Computed values

layered LiNbO₂ (biaxially strained by +2.4% in the (11-20) plane) was studied in DFT (r2SCAN), where its a equals 2.949 Å, its lattice constant c equals 10.67 Å, its density equals 5.540 g/cm^3, its avg. NN distance rNN equals 2.132 Å, its shortest Nb nearest-neighbour distance equals 2.139 Å and its d_max from Nb to its first coordination shell equals 2.169 Å. Experiment gives unstrained LiNbO2 (hexagonal, P63/mmc) a = 2.906, c = 10.447 Å (X-ray powder diffraction).

ZrAgGa2 (space group P4/mmm) was studied in DFT (LDA), where its V/N equals 16.6 Å³/atom.

Within DFT (r2SCAN), the hafnium tantalum nitride HfTa₂N (space group P4/nmm, tetragonal) (at 4 GPa) is found to have an a of 3.270 Å, a lattice constant c of 11.11 Å, a density of 15.50 g/cm^3, an avg. NN distance rNN of 2.301 Å, a shortest N nearest-neighbour distance of 2.123 Å and a d_max from N to its first coordination shell of 2.313 Å.

Au1 Cu1 Ga1 In1 Se2 Te2 (space group P1, triclinic) was studied in PET-OMat-S (machine-learned potential), where its G_Hill equals 18.14 GPa, its Hill Young's modulus EH equals 48.27 GPa, its maximum zone-centre phonon frequency ω_max of the modelled cell equals 211.8 1/cm, its ΔE_mix vs. I-4 AuCuInGaTe₄ and I-4 AuCuInGaSe₄ equals 7.558 meV atom⁻¹, its Hill-averaged Poisson ratio equals 0.331 and its speed of sound (longitudinal, polycrystalline) equals 3.369 km s⁻¹.

Within DFT-PBEsol, the rubidium scandium bromide RbSc₂Br₇ (space group Cmmm, orthorhombic) is found to have a G_Hill of 16.01 GPa, a Hill Young's modulus EH of 41.31 GPa, a Hill-averaged Poisson ratio of 0.290, a speed of sound (longitudinal, polycrystalline) of 3.695 km s⁻¹ and a speed of sound (shear waves, polycrystal) of 2.008 km s⁻¹.

Within r2SCAN+SOC, C1 N1 Nb1 Ti1 (space group R-3m, rhombohedral) is found to have a V/N of 10.4 Å³/atom.

Within r2SCAN+rVV10+SOC, Y2IrIn (space group P4/mmm) is found to have a V/N of 23.1 Å³/atom.

the lithium potassium mercury telluride LiKHgTe (space group F-43m, cubic) was studied in MS-B86bl, where its directional harmonic mean hole mass ⟨1/mh*⟩⁻¹ equals 0.455 m_e.

Within HISS, C3 N1 Ti4 V4 (space group I4mm, tetragonal) is found to have a calculated E_gap of 0.00 eV.

the manganese nitride Mn₂N (space group Pnnm, orthorhombic) was studied in DFT (r2SCAN), where its magnetic moment equals 1.67 μB per atom.

Within hybrid DFT (HSE06), Cd1 Cu2 Se1 Si1 Te3 (space group Cm, monoclinic) (-2% [100] uniaxial strain) is found to have a d_max from Se to its first coordination shell of 2.692 Å and a ⟨ε⊥⟩ of 0.613 %.

ordered Ge₀.₅Si₂.₅N₄ (space group F-43m, cubic) was studied in DFT (r2SCAN) (remark: without LO-TO splitting), where its top zone-centre optical mode equals 989 1/cm.

Within DFT (r2SCAN), Sc2InAlN4 (space group Cmmm) (-2% biaxial strain in the (100) plane) is found to have a V/N of 10.7 Å³/atom.

Within DFT-PBEsol, the lanthanum indium silicide LaInSi₂ (space group P-3m1, trigonal) (biaxially strained by -4.5% in the (11-20) plane) is found to have a lowest zone-center optical phonon frequency (negative if imaginary) of 63.23 1/cm.

Within DFT-PBEsol, Ge1 Mg3 O1 (space group Pm-3m, cubic) is found to have a lowest zone-center optical phonon frequency (negative if imaginary) of 155.4 1/cm.

Within DFT-PBEsol, As1 C2 Hf4 Sn1 (space group P-6m2, hexagonal) (remark: without LO-TO splitting) is found to have a top zone-centre optical mode of 577 1/cm.

Within DFT-PBEsol, the lanthanum scandium indium nitride La₂ScInN₄ (space group P4/mmm, tetragonal) is found to have a G_Hill of 70.20 GPa, a Hill Young's modulus EH of 181.0 GPa, a c11 of 211.3 GPa, a c12 of 101.5 GPa, a c13 of 104.9 GPa and a c33 of 244.9 GPa.

Al5 Si3 (space group Cmmm, orthorhombic) was studied in WC, where its calculated E_gap equals 0.00 eV.

Within r2SCAN+rVV10, Pb5 S5 Sn1 Te1 (space group P3m1, trigonal) (biaxially strained by -1% in the (11-20) plane) is found to have a lowest zone-center optical phonon frequency (negative if imaginary) of 21.27 1/cm.

Within DFT-PBEsol, the tantalum germanide TaGe₂ (space group I4/mcm, tetragonal) is found to have a DOS near EF (about ±0.4 eV) of 0.585 states/eV per atom, an unscreened plasma energy averaged over polarisation directions of 5.059 eV, an ωp (basal plane) of 4.783 eV, a ħω_p,c of 5.570 eV, a product of resistivity and electron mean free path, averaged over directions of 10.94 10⁻¹⁶ Ω m² and a ρλ perpendicular to the c-axis of 11.59 10⁻¹⁶ Ω m².

Within OFR2, Zr₄NiCu intermetallic (space group P4/mmm, tetragonal) is found to have a DOS near EF (about ±0.2 eV) of 0.650 states/eV per atom.

Within DFT (r2SCAN), TaRh₂ intermetallic (space group Cmmm, orthorhombic) (biaxially strained by +0.8% in the (001) plane) is found to have a d_max from Ta to its first coordination shell of 3.048 Å and a strain along the (001) plane normal of -0.804 %.

Sc₂HfIr₂ intermetallic (space group P-3m1, trigonal) (under uniaxial strain of +2.25% in the [11-20] direction, other dimensions fixed) was studied in DFT-PBEsol, where its DOS near EF (about ±0.2 eV) equals 0.603 states/eV per atom, its strain-induced change in total energy equals 6.829 meV atom⁻¹ and its stress along the uniaxial loading direction (positive for tension) equals 4.885 GPa.

Within DFT-PBEsol, Ag2ZnSiS4 (space group Pmn21) (+2% biaxial strain in the (001) plane, other dimensions held) is found to have a lowest zone-center optical phonon frequency (negative if imaginary) of 37.92 1/cm.